At the r2SCAN level, TiMnSb (P4/nmm) shows an incompressibility of 87 GPa. At the r²SCAN+rVV10 level, Na2PdP2O7 (C2/c) shows an incompressibility of 51 GPa. At the r2SCAN level, RuNiEr (Imma, #74) shows an incompressibility of 160 GPa. According to r2SCAN, strontium oxyorthosilicate (I4/mcm, #140) has an incompressibility of 95 GPa. At the r2SCAN level, Sn2PdNi (P-3m1, #164) shows an incompressibility of 122 GPa. According to r2SCAN, rock-salt ScAs (Fm-3m) has an incompressibility of 92 GPa. At the r2SCAN level, Na4MgSi2Se6 (C2) shows an incompressibility of 31 GPa. According to r2SCAN, ScNi4Cu3O12 (Im-3, #204) has an incompressibility of 233 GPa. According to r²SCAN+U, Sr2Cu(BO3)2 (P21/c) has an incompressibility of 86 GPa. According to r2SCAN, MnRh2O4 (Fd-3m) has an incompressibility of 190 GPa. According to r²SCAN+rVV10, bismuth monosulfide (P-3m1, #164) has an incompressibility of 36 GPa. At the r2SCAN level, cobalt monotelluride (P6_3/mmc, #194) shows an incompressibility of 81 GPa. At the r2SCAN level, AlNaS2 (I-42d, #122) shows an incompressibility of 39 GPa. At the r2SCAN level, GaHg2CuS4 (I-4, #82) shows an incompressibility of 70 GPa. According to r2SCAN, AlCo4Fe3 (P4/mmm, #123) has an incompressibility of 203 GPa. At the r²SCAN+U level, V6O11 (P-1) shows an incompressibility of 198 GPa. In the lab, ZnF2 (rutile, P42/mnm) shows a bulk modulus of 110.54 GPa (298 K, adiabatic, Hill average of single-crystal constants, ultrasonic pulse). According to r2SCAN, alpha-PbO2-type zinc(II) fluoride has an incompressibility of 110 GPa. According to r2SCAN, Al4Rh3Fe (P4/mmm, #123) has an incompressibility of 190 GPa. According to r2SCAN, NiFeSb4 (P2/m, #10) has an incompressibility of 82 GPa. Measurements on CuCrO2 (R-3m) find a bulk modulus of 156 GPa (delafossite, powder, 298 K, 3rd-order Birch-Murnaghan fit, high-pressure XRD). According to r²SCAN+U, CuCrO2 (R-3m) has an incompressibility of 170 GPa. At the r2SCAN level, LaTl2Br5 (Pnma, #62) shows an incompressibility of 20 GPa. According to r2SCAN, Cu3VTe3Se (R3m) has an incompressibility of 36 GPa. At the r2SCAN level, CuGe2As3 (Cc, #9) shows an incompressibility of 72 GPa. At the r2SCAN level, ordered FeGa0.25Al0.75 (Pmmm, #47) shows an incompressibility of 141 GPa.